We ran r2SCAN on La4CrOS6 (Cm) and found that its lanthanum 5d occupation number per atom is 1.4, its band center ε_5d − E_VBM of occupied La states is -3.77 eV, its lanthanum 4f occupation number per atom is 0.2, its band center ε_4f − E_VBM of occupied La states is -2.94 eV, its chromium 3d occupation number per atom is 4.6 and its band center ε_3d − E_VBM of occupied Cr states is -2.21 eV.

We ran HSE06 on Sr2UO5 (P21/c) and found that its calculated VBM–CBM gap is 4.09 eV.

We ran r2SCAN+rVV10 on C5H5CuN3O5 (Pnma) and found that its average QTAIM atomic volume of Cu is 9.9 Å^3, its average QTAIM atomic volume of C is 8.9 Å^3, its average QTAIM atomic volume of O is 15.4 Å^3, its average QTAIM atomic volume of N is 10.3 Å^3 and its average QTAIM atomic volume of H is 5.1 Å^3.

We ran r2SCAN on Sr2Rh3As2 (C2/m) and found that its (ρλ)_max (worst transport axis) is 168 ×10⁻¹⁶ Ω m².

We ran r2SCAN on SrNiZn (P-6m2) and found that its K_0 is 54 GPa.

We ran r2SCAN+rVV10 on CsK4CuAs2 (P63/mmc) and found that its m_e* (DOS) is 0.26 mₑ, its conduction band effective density of states N_c at 300 K is 3.3e+18 per cm³, its gap to the next-higher conduction band is 0.82 eV, its effective mass of a hole (m*_h) is 7.7 mₑ, its valence-band density-of-states effective mass is 17 mₑ and its effective density of states in the valence band at 300 K is 1.7e+21 per cm³.

When KCe2Br7 (Cmmm) is calculated with r2SCAN+U, the atomic volume is 39.7 Å^3/atom.

We ran r2SCAN on MoCr (Imma) and found that its shortest Mo–Mo distance is 2.61 Å and its distance between the nearest molybdenum and chromium atoms is 2.63 Å.

When Co2NiIr (I-4m2) is calculated with r2SCAN, the shortest Co–Co distance is 2.55 Å, the distance between the nearest cobalt and iridium atoms is 2.55 Å and the distance between the nearest cobalt and nickel atoms is 2.55 Å.

We ran r2SCAN+U on BaMnTeO6 (P312) and found that its formation energy per atom is -2.05 eV per atom.

When Tl2GaF8 (C2/m) is calculated with r2SCAN, the unscreened plasma frequency is 2.27 eV, the Fermi velocity v_F (rms) is 4.95 ×10⁵ m/s, the λ × ρ_0 is 49.6 ×10⁻¹⁶ Ω m², the min. plasma freq. is 1.54 eV, the ω_p,max is 3.19 eV and the product of bulk resistivity and mean free path (ρ_0λ) along the optimal axis is 25.9 ×10⁻¹⁶ Ω m².

When La5Ga2Bi (I4/mcm) is calculated with r2SCAN, the unscreened plasma frequency is 1.78 eV, the Fermi velocity v_F (rms) is 2.37 ×10⁵ m/s, the λ × ρ_0 is 39.0 ×10⁻¹⁶ Ω m², the min. plasma freq. is 1.58 eV, the ω_p,max is 2.13 eV and the product of bulk resistivity and mean free path (ρ_0λ) along the optimal axis is 28.5 ×10⁻¹⁶ Ω m².

We ran r2SCAN+rVV10 on Ta2PtSe4S2 (C2/m) and found that its volume-normalized absorption cross section of a small nanosphere in water (400–700 nm) is 7.8 μm²/μm³ and its volume-normalized absorption cross section of a small nanosphere in water (700–1350 nm) is 5.5 μm²/μm³.

We ran r2SCAN on Ca5YMg6 (Immm) and found that its elastic stiffness constant C44 is 31.3 GPa, its elastic stiffness constant C55 is 7.2 GPa and its elastic stiffness constant C66 is 31.0 GPa.

We ran r2SCAN on Co3RuSb8 (P2/m) and found that its N(E_F) including spin-orbit coupling is 0.21 per eV per atom.

We ran r2SCAN on Dy3InC (Pm-3m) and found that its formation energy per atom is -0.68 eV per atom.

We ran r2SCAN shifted to the HSE06 gap on LiSrPuO5 (C2/c) and found that its E_onset (direct absorption, α = 1/μm) is 3.37 eV, its calculated offset of the absorption onset above the band gap is 0.22 eV, its E_onset (direct absorption, α = 10/μm) is 3.56 eV, its direct-transition absorption coefficient α(589 nm) is 0.00 per μm and its limiting efficiency of a 0.5-micrometre-thick solar cell based on the direct absorption spectrum is 1.9 %.

When K2LiTiBr6 (P21/c) is calculated with r2SCAN+U+rVV10, the on-site magnetic moment m_Ti is 0.89 Bohr magnetons.

We ran r2SCAN on CeU2S5 (Pna21) and found that its net magnetization is 0.75 μB per atom.

When Sc4CoCu2 (Cmmm) is calculated with r2SCAN, the distance between the nearest scandium and copper atoms is 2.66 Å and the distance between the nearest scandium and cobalt atoms is 2.74 Å.

When Am(OH)3 (P63/m) is calculated with r2SCAN shifted to the HSE06 gap, the E_onset (direct absorption, α = 1/μm) is 3.33 eV, the calculated offset of the absorption onset above the band gap is 0.00 eV, the E_onset (direct absorption, α = 10/μm) is 3.36 eV, the direct-transition absorption coefficient α(589 nm) is 0.00 per μm and the limiting efficiency of a 0.5-micrometre-thick solar cell based on the direct absorption spectrum is 1.7 %.

We ran r2SCAN on AgPdF3 (P21/m) and found that its conduction-band effective mass is 1.90 mₑ.

When Cd3Te2S (P3m1) is calculated with GW (G0W0@r2SCAN), the calculated smallest direct gap is 1.23 eV, the Z factor at the valence band edge is 0.77, the renormalisation factor Z at the conduction-band minimum is 0.79, the calculated E_g (with SOC) is 0.97 eV and the calculated smallest direct gap including spin–orbit coupling (SOC) is 0.97 eV.

When GdPdHg (P-62m) is calculated with r2SCAN, the N_5d(E_F) of Gd in states/(eV·Gd atom) is 0.97, the N_4f(E_F) of Gd in states/(eV·Gd atom) is 0.062, the N_4d(E_F) of Pd in states/(eV·Pd atom) is 0.14 and the N_5d(E_F) of Hg in states/(eV·Hg atom) is 0.020.